1. (100) tetragonal NaCu4Cd7 surface in #127: DFT-PBEsol work function Φ 3.8 eV
2. (100) tetragonal Gd4Cu2O surface in #139: DFT-r2SCAN work function Φ 2.9 eV
3. (100) tetragonal BaNd4Os5Si15 surface in #79: DFT-r2SCAN work function Φ 4.1 eV
4. (0001) rhombohedral CoNi3Si6P2 surface in #166, non-spin-polarized: DFT-r2SCAN work function Φ 4.8 eV
5. (103) tetragonal NaNi2Si2 surface in #139, non-spin-polarized: DFT-r2SCAN work function Φ 4.0 eV
6. TiMo2Au in P42/mmc, (201) surface: DFT-r2SCAN work function Φ 4.2 eV
7. NaLi3Rh2O6 in C2/m, (021) surface: DFT-r2SCAN work function Φ 4.5 eV
8. Re3B4 in P-3m1, (10-12) surface: DFT-r2SCAN work function Φ 5.0 eV
9. (001) tetragonal MgMo3 surface in #129: DFT-r2SCAN work function Φ 3.2 eV
10. TiMo2P in I-42m, (310) surface: DFT-r2SCAN work function Φ 4.0 eV
11. RePt3 in R-3m, (10-14) surface: r2SCAN+rVV10 work function Φ 5.5 eV
12. (113) tetragonal CaPd4Al surface in #123: DFT-r2SCAN work function Φ 4.0 eV
13. (211) CsCl-type ruthenium monosilicide surface in #221: DFT-r2SCAN work function Φ 4.8 eV
14. (10-12) hexagonal K3Pd8Hg surface in #194: DFT-r2SCAN work function Φ 3.5 eV
15. (11-1) monoclinic BiTeSe4 surface in #10: optB86b-vdW work function Φ 5.1 eV
16. (112) orthorhombic LaMgSn surface in #62: DFT-r2SCAN work function Φ 3.5 eV
17. (130) orthorhombic Hf2ZrAlN surface in #63: DFT-r2SCAN work function Φ 3.9 eV
18. (201) orthorhombic ScCoSi surface in #62: DFT-r2SCAN work function Φ 3.8 eV
19. (10-12) hexagonal HfWC2 surface in #194: DFT-r2SCAN work function Φ 4.6 eV
20. (20-21) trigonal Ba2RhPd surface in #164: DFT-r2SCAN work function Φ 2.1 eV
21. (10-11) hexagonal Lu5Si3C surface in #193: DFT-r2SCAN work function Φ 3.0 eV
22. (0001) trigonal Ru3Rh surface in #164: DFT-r2SCAN work function Φ 5.0 eV
23. (001) triclinic MoP2S surface in #2: DFT-r2SCAN work function Φ 5.2 eV
24. (001) tetragonal Nb5Ge3 surface in #140: DFT-r2SCAN work function Φ 3.8 eV